low-density non-crystalline InGaZnO4 (mass density 5.24 g/cm³), Ga atom (bonded to 4 O; 3.74 Å from the defect) at an O vacancy holding two H (charge 0; as two H on metals; the missing O was bonded to 2 Ga and 1 Zn; nearest metals Ga at 1.9 Å, Zn at 2.1 Å, Ga at 2.2 Å, In at 3.4 Å and Ga at 3.7 Å) | r2SCAN (remark: not checked against measurements; a learned potential made the glass; with the core hole its sign may differ) | Ga 1s XPS binding energy shift (initial-state approximation) referenced to the mean of all Ga sites in the defect-free film 0.25 eV | defect-induced initial-state shift in the Ga 1s binding energy of the same atom -0.01 eV